With r2SCAN, we obtain for L12 AlCu3 (Pm-3m) (remark: doubtful: it includes the strain energy of another functional's geometry) an enthalpy of mixing ΔH_mix with respect to pure Fm-3m copper and Fm-3m aluminum of -190.5 meV atom⁻¹.

With PBE, we obtain for Al₃Cu (Pm-3m) (remark: doubtful: it includes the strain energy of another functional's geometry) an enthalpy of mixing ΔH_mix with respect to pure Fm-3m copper and Fm-3m aluminum of -51.03 meV atom⁻¹.